{"formula": "MoTi₂Ge₆(001) surface", "sg": "C222", "case": "13.4-Å-thick slab", "xc": "LDA", "density of states within about 0.2 eV of the Fermi level [states/eV per atom]": 0.672}
{"formula": "Ta₂CN(112̄0) surface", "sg": "P6̄m2", "case": "7.4-Å-thick slab", "xc": "PBEsol", "density of states within about 0.2 eV of the Fermi level [states/eV per atom]": 0.592}
{"formula": "MgSrGe₃(001) surface", "sg": "Cmcm", "case": "6.1-Å-thick slab", "xc": "PBEsol", "remark": "doubtful", "density of states within about 0.2 eV of the Fermi level [states/eV per atom]": 0.440}
{"formula": "Ba5Sr4Mg", "sg": "P4/mmm", "case": "(110) surface, 9.2 Å film", "xc": "LDA", "remark": "doubtful", "density of states within about 0.2 eV of the Fermi level [states/eV per atom]": 1.012}
{"formula": "AlCuNiNb", "sg": "F4̄3m", "xc": "r2SCAN+rVV10", "density of states within about 0.2 eV of the Fermi level [states/eV per atom]": 0.528, "mean Fermi velocity [10⁵ m/s]": 3.975}
{"formula": "PtIr₂(100) surface", "sg": "I4/mmm", "case": "5.5-Å-thick slab", "xc": "MS-B86bl", "density of states within about 0.2 eV of the Fermi level [states/eV per atom]": 1.626}
{"formula": "Pd₃Co₃Fe₂(112̄0) surface", "sg": "P3m1", "case": "6.6-Å-thick slab", "xc": "HISS", "density of states within about 0.2 eV of the Fermi level [states/eV per atom]": 0.211, "spin polarisation near the Fermi level [%]": 6.64, "largest spin moment on one atom [μB]": 3.424}
{"formula": "MgInVCl6", "sg": "P312", "xc": "r²SCAN", "remark": "doubtful: the run may have ended in a false, metastable or unconverged electronic or spin state", "density of states within about 0.2 eV of the Fermi level [states/eV per atom]": 0.456, "spin polarisation near the Fermi level [%]": 98.95}
{"formula": "RhMg₂Ca(010) surface", "sg": "Pnma", "case": "3.9-Å-thick slab", "xc": "r2SCAN+SOC", "density of states within about 0.2 eV of the Fermi level [states/eV per atom]": 0.454}
{"formula": "RhFe₅(100) surface", "sg": "C2/m", "case": "4.3-Å-thick slab", "xc": "r²SCAN", "density of states within about 0.2 eV of the Fermi level [states/eV per atom]": 0.903, "spin polarisation near the Fermi level [%]": -71.89, "largest spin moment on one atom [μB]": 3.266}
{"formula": "AuPdBa₄(001) surface", "sg": "C2/c", "case": "12.7-Å-thick slab", "xc": "HISS", "density of states within about 0.2 eV of the Fermi level [states/eV per atom]": 0.763}
{"formula": "CuSrGe(100) surface", "sg": "I4₁md", "case": "8.6-Å-thick slab", "xc": "r²SCAN", "density of states within about 0.2 eV of the Fermi level [states/eV per atom]": 0.535}
{"formula": "Y3NiCu2Al3", "sg": "P-62m", "case": "(10-10) surface, 6.0 Å film", "xc": "HSE06", "remark": "doubtful", "density of states within about 0.2 eV of the Fermi level [states/eV per atom]": 0.744}
{"formula": "Bi₂Zn₂Ca", "sg": "P3̄m1", "xc": "vdW-DF3-opt2", "density of states within about 0.2 eV of the Fermi level [states/eV per atom]": 0.077}
{"formula": "Au₂GeBi₂(010) surface", "sg": "P1̄", "case": "12.0-Å-thick slab", "xc": "HSE12s", "density of states within about 0.2 eV of the Fermi level [states/eV per atom]": 0.386}
{"formula": "MoCu₂Br₆", "sg": "R3̄", "xc": "LDA", "density of states within about 0.2 eV of the Fermi level [states/eV per atom]": 0.490, "spin polarisation near the Fermi level [%]": 99.47, "largest spin moment on one atom [μB]": 1.648}